DFT results

formula, symmetry, case, theory, remark, result
IrPdSi2, No. 31, -, DFT (PBEsol), -, DOS within ~0.2 eV of E_F 0.176 states/eV per atom
MgMnN2, No. 122, -, DFT (PBEsol), doubtful, DOS within ~0.2 eV of E_F 0.566 states/eV per atom
TiVGe4, F222, "(110) surface, 8.6 Å film", rSCAN, -, DOS within ~0.2 eV of E_F 0.457 states/eV per atom; spin polarisation of the electronic states near the Fermi level 15.28 %; maximum spin magnetic moment on a single atom 1.807 Bohr magnetons
NbMoN2, No. 187, -, DFT (PBE), -, DOS within ~0.2 eV of E_F 0.440 states/eV per atom; Fermi-surface average of v_F 4.924 10⁵ m/s
IrAl3, No. 12, -, DFT (PBEsol), -, DOS within ~0.2 eV of E_F 0.307 states/eV per atom; Fermi-surface average of v_F 5.911 10⁵ m/s
1T-TiSe2, P-3m1, "sheet, 1 layer", rev-vdW-DF2, -, DOS within ~0.2 eV of E_F 0.289 states/eV per atom
iron monoboride(001) slab, No. 62, 7.9 Å film, DFT (PBEsol), -, DOS within ~0.2 eV of E_F 0.665 states/eV per atom; spin polarisation of the electronic states near the Fermi level -46.90 %; maximum spin magnetic moment on a single atom 1.788 Bohr magnetons
TiNbRu4Al2(11-20) slab, No. 166, 8.6 Å film, r2SCAN meta-GGA, -, DOS within ~0.2 eV of E_F 0.510 states/eV per atom
fcc gold(111) slab, -, 9.4 Å film, DFT (PBE), -, DOS within ~0.2 eV of E_F 0.301 states/eV per atom
manganese phosphide(001) slab, No. 62, 5.8 Å film, r2SCAN meta-GGA, doubtful, DOS within ~0.2 eV of E_F 1.210 states/eV per atom
CoRhAl4, No. 166, -, WC, -, DOS within ~0.2 eV of E_F 0.500 states/eV per atom
RuNi(101) slab, No. 123, 8.5 Å film, BLYP, -, DOS within ~0.2 eV of E_F 1.486 states/eV per atom